First-principles data

CsLiHgSe2 (I-4m2) by r2SCAN+rVV10 => shortest Hg–Se distance 2.68 angstrom, shortest Li–Se distance 2.68 angstrom, shortest Cs–Se distance 3.73 angstrom
CaCrTeO6 (P-31c) by DFT (r2SCAN) => ΔE to next VB (same spin) 0.00 eV
C9H18N4O2 (P-1) by r2SCAN + SOC => valence-band spin splitting Δv 0.00 meV, α (VB spin splitting) 0.00 eV Å, conduction-band spin splitting 0.00 meV, spin-splitting coefficient αCB 0.00 eV Å
Na2Ni3O7 (P-1) by r2SCAN+U => ΔHf -1.1 eV per atom
ZrNbMn (I4mm) by DFT (r2SCAN) => ε″ (interband, 3 eV) 16, ε″ (interband, 5 eV) 12
LiSn(CO3)(PO4) (P21/m) by DFT (r2SCAN) => effective mass of holes at an angle of 9° to [10−1] 8.6 mₑ, effective mass of holes at an angle of 20° to [101] 12 mₑ
LaPdPtAl (P-6m2) by DFT (r2SCAN) => energy width ΔE of the hyperbolic window 0.00 eV, average interband dielectric loss factor ε″ over the 800–2500 nm band 36
KTl2OsBr8 (P2/m) by r2SCAN+rVV10 => average Bader charge of K 0.86 e, average Bader charge of Tl 0.72 e, average Bader charge of Os 1.17 e, average Bader charge of Br -0.43 e
Ru5IrGa6 (Immm) by DFT (r2SCAN) => DOS(EF) 0.80 per eV per atom
Tl4TeCl2 (I-42d) by r2SCAN shifted to the HSE06 gap + SOC => n(0) 2.95, ε∞ 8.73, n at 589 nm 3.73, Δn(λ → ∞) 0.172, birefringence (λ = 589 nm) 0.418, direct absorption onset at α = 1 μm⁻¹ 1.51 eV
Nd2Ta2O7Cl2 (C2/m) by DFT (r2SCAN) => stiffness matrix element C46 2.9 GPa
Nb2CoGa3 (P63/mmc) by DFT (r2SCAN) => fractional change in magnetic moment per fractional change in volume 1.94, K 173 GPa